Crystal & Symmetry & System & Theory & Remark & Result \\
\hline
diamond cubic silicon & Fd-3m & substitutional Mg (MgSi), spin-polarized, total moment 2 μB at charge state 0 and 1 μB at charge state -1 & HISS & the spin is unsure; this method missed its lab check & (0/−) thermodynamic transition level above the valence band edge 0.62 eV; (0/−) thermodynamic transition level below the conduction band edge 0.79 eV \\
monoclinic hafnia & P2$_{1}$/c & H in an interstitial position (H$_\text{i}$), M$_{tot}$ = 0 μ_B at q = +1, M$_{tot}$ = 1 μ_B at q = 0, metastable state at q = 0 & hybrid DFT (HSE06) & one charge is never the lowest (negative U) & (+/0) thermodynamic transition level above the valence band edge 5.47 eV; (+/0) thermodynamic transition level below the conduction band edge 0.25 eV \\
α-aluminum oxide & R-3c & B incorporated on the Al sublattice (BAl) & DD-RSH-CAM & the host's gap may be too wide & (+/0) thermodynamic transition level above the valence band edge 2.37 eV; (+/0) thermodynamic transition level below the conduction band edge 7.61 eV; (0/2−) thermodynamic transition level above the valence band edge 8.38 eV; (0/2−) thermodynamic transition level below the conduction band edge 1.60 eV \\
HZO & Pc & Al–F complex (AlHf–FO), atomically ordered alloy, global-minimum geometry for each charge state q & DFT (r2SCAN) & one charge would lose its carrier to a band; not checked against measurements & (0/−) thermodynamic transition level above the valence band edge 4.57 eV; linear pressure coefficient of ε(0/-1) − E$_{VBM}$ 17 meV/GPa; pressure coefficient of E$_{C}$ − ε(0/-1) -4 meV/GPa \\
IGZO & P2/m & vanadium incorporated on the Ga sublattice, no cation disorder, lowest-energy defect geometry at each charge & hybrid DFT (HSE06) & not checked against measurements & (+/0) thermodynamic transition level above the valence band edge 2.55 eV; linear pressure coefficient of ε(+1/0) − E$_{VBM}$ -6 meV/GPa; pressure coefficient of E$_{C}$ − ε(+1/0) 29 meV/GPa \\
rhombohedral yttrium oxyfluoride & R-3m & As in an interstitial position (As$_\text{i}$) & hybrid DFT (HSE06) & a lower state may be missing; the guest may have taken a host atom's site; the host's gap may be too narrow; this method missed its lab check & (3+/+) thermodynamic transition level above the valence band edge 3.47 eV; (3+/+) thermodynamic transition level below the conduction band edge 3.15 eV; (−/3−) thermodynamic transition level above the valence band edge 4.37 eV; (−/3−) thermodynamic transition level below the conduction band edge 2.26 eV \\
a-SiOₓ with x = 1.75 and one extra Cu atom & - & averaged over cells with only the lowest-energy site of each counted & PBEsol on r²SCAN geometries & not checked against measurements; the glass is a bond-switching model & (+/0) thermodynamic transition level above the valence band edge 2.63 eV; (0/−) thermodynamic transition level above the valence band edge 2.69 eV \\
intralayer Ni interstitial in free-standing monolayer 2H-MoS$_{2}$ & - & - & r²SCAN+rVV10+SOC & the same atoms are lower as another defect; such values missed their lab check & (+/0) thermodynamic transition level above the valence band edge 0.12 eV; (+/0) thermodynamic transition level below the conduction band edge 1.61 eV; CTL (+1/0) w.r.t. vacuum -6.00 eV \\
BN & F-43m & Ni on B's site & r²SCAN with HSE06 band edges & less sure for a partly filled d or f shell; the host's gap may be too narrow; this method missed its lab check & (+/0) thermodynamic transition level above the valence band edge 0.82 eV; (+/0) thermodynamic transition level below the conduction band edge 4.97 eV; (0/−) thermodynamic transition level above the valence band edge 3.15 eV; (0/−) thermodynamic transition level below the conduction band edge 2.64 eV; (−/2−) thermodynamic transition level above the valence band edge 5.16 eV; (−/2−) thermodynamic transition level below the conduction band edge 0.63 eV \\
Rh on Mo's site in free-standing monolayer 2H-MoTe2 & - & - & hybrid DFT (HSE06) & such values missed their lab check & (2+/+) thermodynamic transition level above the valence band edge -0.23 eV; (2+/+) thermodynamic transition level below the conduction band edge 1.80 eV; CTL (+2/+1) w.r.t. vacuum -5.45 eV; (+/0) thermodynamic transition level above the valence band edge 0.37 eV; (+/0) thermodynamic transition level below the conduction band edge 1.20 eV; CTL (+1/0) w.r.t. vacuum -4.85 eV \\
copper atom replacing sulfur in a free-standing 2H-WS$_{2}$ monolayer & - & - & rev-vdW-DF2 & such values missed their lab check & (+/0) thermodynamic transition level above the valence band edge 0.57 eV; (+/0) thermodynamic transition level below the conduction band edge 1.29 eV; CTL (+1/0) w.r.t. vacuum -5.36 eV; (0/−) thermodynamic transition level above the valence band edge 1.66 eV; (0/−) thermodynamic transition level below the conduction band edge 0.20 eV; CTL (0/-1) w.r.t. vacuum -4.27 eV \\
zinc-blende BP & F-43m & Ni on B's site & r²SCAN with HSE06 band edges & less sure for a partly filled d or f shell; this method missed its lab check & (+/0) thermodynamic transition level above the valence band edge 0.53 eV; (+/0) thermodynamic transition level below the conduction band edge 1.43 eV; (0/−) thermodynamic transition level above the valence band edge 1.33 eV; (0/−) thermodynamic transition level below the conduction band edge 0.63 eV \\
monoclinic gallium(III) oxide & - & C incorporated on the Ga sublattice (CGa), 4i lattice site, nearest-neighbour shell of 4 O atoms, mean separation 1.85 Å & DD-RSH-CAM + a hydrogenic model with r²SCAN's band mass & the host's gap may be too wide; this method missed its lab check & (+/0) thermodynamic transition level above the valence band edge 5.72 eV; (+/0) thermodynamic transition level below the conduction band edge 0.03 eV \\
monoclinic zirconium dioxide & - & S incorporated on the O sublattice (SO), at the 4e position, surrounded by 3 zirconium and 1 oxygen atoms averaging 2.21 Å away & DD-RSH-CAM & - & (4+/2+) thermodynamic transition level above the valence band edge 2.28 eV; (4+/2+) thermodynamic transition level below the conduction band edge 4.01 eV; (2+/0) thermodynamic transition level above the valence band edge 2.86 eV; (2+/0) thermodynamic transition level below the conduction band edge 3.43 eV; (0/2−) thermodynamic transition level above the valence band edge 5.90 eV; (0/2−) thermodynamic transition level below the conduction band edge 0.38 eV \\
alpha-quartz silica & - & Re incorporated on the Si sublattice (ReSi) & hybrid DFT (HSE06) & spin-orbit coupling matters here, and is left out; less sure for a partly filled d or f shell; the host's gap may be too narrow & (2+/+) thermodynamic transition level above the valence band edge 1.56 eV; (2+/+) thermodynamic transition level below the conduction band edge 6.26 eV; (+/0) thermodynamic transition level above the valence band edge 3.87 eV; (+/0) thermodynamic transition level below the conduction band edge 3.96 eV; (0/−) thermodynamic transition level above the valence band edge 5.85 eV; (0/−) thermodynamic transition level below the conduction band edge 1.98 eV \\
rutile SnO2 & P42/mnm & B on O's site & hybrid DFT (HSE06) & an unsure finite-size correction; the host's gap may be too narrow & (5+/3+) thermodynamic transition level above the valence band edge 1.57 eV; (5+/3+) thermodynamic transition level below the conduction band edge 1.29 eV \\